amorphous phase of InGaZnO<sub>4</sub> (270 K/ps quench), nearest metal to an H on metal at interstitial H (charge -1); LAK ΔSCF on r2SCAN geometries (remark: not checked against measurements; a learned potential made the glass; some sites aren't minima in HSE06; some sites include a lasting rearrangement of the glass; most sites probably have a lower form); 1σ spread of the Zn 2p core-level binding-energy shift over 14 sites where that atom is Zn 0.35 eV
amorphous SiO<sub>2</sub> after drying, with 1.4 free OH/nm² and exposed, strained Si centers, O atom (in C7H6O; bonded to C, and to Si of the surface) of reacted benzaldehyde (inserted into a surface Si-O bond), coverage 0.69 × 10¹⁴ cm⁻²; HSE06 ΔSCF on r2SCAN+rVV10 geometries (remark: its lab check passed, but had no case like this; one small patch, and a learned potential made the glass; the surface is metastable, as it has a lower form; other products may be lower); binding energy E<sub>b</sub> of the oxygen 1s level with respect to the vacuum level of the surface without adsorbates (calibrated to one measured line) 537.99 eV; O 1s CLS relative to the substrate component -0.17 eV
magnesium- and titanium-codoped wurtzite AlN, with 8.33% and 8.33% of cation sites occupied, respectively, (0001) thin film under +3% biaxial strain, one quasirandom Al<sub>40</sub>Mg<sub>4</sub>Ti<sub>4</sub>N<sub>48</sub> supercell, monodomain state; LDA (remark: not checked against measurements); elastic modulus C11 317 GPa; elastic modulus C12 114 GPa; elastic modulus C13 120 GPa; elastic modulus C33 195 GPa; elastic modulus C44 121 GPa
clean (0001) facet of Ru, reaction Ru(EtCp)(dmpd) → C14H19Ru* + H* (by C-H scission; Ru(EtCp)(dmpd) = (2,4-dimethylpentadienyl)(ethylcyclopentadienyl)ruthenium) at a full inhibitor layer of trimethoxy(propyl)silane (bound by Si(nPr)(OMe)3 → SiC6H15O3* + ½ H2; 1.9 per nm²), supercell area 1.57 nm², p<sub>gas</sub> = 10 Pa; transition-state theory on rev-vdW-DF2//r2SCAN+rVV10 (remark: not checked against measurements; a product has no bond to the surface, and might desorb; an unconfirmed saddle; with estimated vibrations); log10 of the reverse rate constant in s⁻¹ at 250 °C 7.5
single Ag atom on freestanding pristine monolayer WS<sub>2</sub> in the 1H phase; RPBE on r2SCAN+rVV10 geometries (remark: the same calculation in r2SCAN+rVV10 missed its lab check); binding energy at the most stable site, relative to the free atom (positive = bound) 0.03 eV; energy at the top of the pass-through barrier, relative to the atom far from the sheet 8.05 eV
Mo-site Nb paired with a neighbouring S vacancy in free-standing ML 2H-MoS<sub>2</sub>; rev-vdW-DF2; stable defect charge q (E<sub>F</sub> = midgap) -1 e
amorphous Al2O3 with 7.2 OH per nm², reaction C4H11O3Si* + H* → Si(nBu)(OH)3 at a full inhibitor layer of butyltrihydroxysilane (bound by Si(nBu)(OH)3 + OH* → SiC4H11O3* + H2O; 3.6 per nm²), 1.11 nm² cell; transition-state theory on ωB97M-V//r2SCAN+rVV10 (remark: r2SCAN+rVV10 missed its lab check on layers' densities and losses; one patch of a glass that a learned potential made; the slab has a lower form; with estimated vibrations); forward activation energy from the Arrhenius equation at 250 °C 0.89 eV; lg(k<sub>forward</sub>/s⁻¹) at 250 °C 4.4; log10 of the reverse rate constant in s⁻¹ at 250 °C 11.4; E<sub>a</sub>,des of the gaseous product at 250 °C (Arrhenius) 1.92 eV; log10 of the rate coefficient for desorption of the gaseous product in s⁻¹ at 250 °C 1.2
gaseous PtBr2⁺, doublet, cation of: platinum dibromide; ωB97X-D3(BJ) (remark: a ground state's spin is unsure); zero-point energy correction 0.041 eV
zinc- and molybdenum-codoped wurtzite GaN, with 12.5% and 4.17% of cation sites occupied, respectively, zero stress, one Ga<sub>40</sub>Zn<sub>6</sub>Mo<sub>2</sub>N<sub>48</sub> special quasirandom structure (SQS); LDA (remark: not checked against measurements; the gap is narrow, which makes responses unsure); thickness-mode electromechanical coupling coefficient kt² 1.8 %
CH<sub>3</sub>C(CH<sub>2</sub>)O* → CH<sub>3</sub>C(CH)O* + H* on N/Ti-terminated TiN(100); optB88-vdW//rev-vdW-DF2 (remark: not checked against measurements); ΔE<sub>rxn</sub> (species adsorbed separately) 0.98 eV
Si vacancy on the Si/Zr-terminated (001) surface of CrB-type ZrSi, bulk-terminated surface; PBEsol + transition-state theory with r2SCAN vibrations (remark: the same calculation in r2SCAN missed its lab check on pure metals' adatoms; may depend on the cell's size; this ideal face wouldn't be stable in equilibrium); log10 of the defect diffusion coefficient along [100] in cm²/s at 300 °C -13.0; common logarithm of the surface mass-transport product δD (cm³/s) for diffusion along [100] in stoichiometric material at 100 °C -49.8; common logarithm of the surface mass-transport product δD (cm³/s) for diffusion along [100] in stoichiometric material at 300 °C -35.6; common logarithm of the surface mass-transport product δD (cm³/s) for diffusion along [100] in stoichiometric material at 400 °C -31.7
hydroxylated m-ZrO<sub>2</sub>(-111) (4.5 μ-OH per nm²), band of the O-H stretch of OH bonded to Hf and Zr (one mode per cell) at the reacting site after the step O-H* + HfCl4 → O-HfCl3* + HCl, cell covering 1.3 square nanometres; PBEsol (remark: the product may have lower forms); bond length averaged over the stretching bonds 0.973 Å
4H-SiC, As-vacancy pair (As<sub>Si</sub>–V<sub>C</sub>), hk pair with h on the Si sublattice and k on the C sublattice, net magnetic moment 0 μB when the charge is +3 and 1 μB when it is +2; HSE06 (remark: the pair isn't bound at some charges; such barriers missed their lab check, and real ones can be far lower); non-radiative electron-capture barrier by Marcus theory, starting from charge state +3 1.65 eV; classical hole capture barrier at charge +2 from the configuration coordinate diagram 0.03 eV; Marcus hole-capture barrier, q = +2 0.03 eV
gas-phase reaction CH3CH(CH3)NCHCHNC(CH2)CH3 → CH3C(CH2)NCHCHNC(CH3)CH3 + H; ωB97M(2)//PBE0-D3(BJ) (remark: not checked against measurements); 298 K enthalpy of reaction 330.3 kJ/mol
one Co atom on free-standing monolayer 1H-WSe2 with two neighbouring empty Se columns, at the transition state for passing through; r2SCAN+rVV10; sheet deformation energy 2.31 eV
the aqueous equilibrium [Ni(H2O)6]²⁺ + C2H3N4⁻ ⇌ [Ni(C2H4N4)(OH)(H2O)4]⁺ + H2O, ligand, in any protonation state: 3-amino-1,2,4-triazole; ωB97M-V/C-PCM//B3LYP-D4 with no outer waters (remark: the same calculation in ωB97M-V/SMD missed its lab check); log₁₀ K<sub>bind</sub> (25 °C) 13.6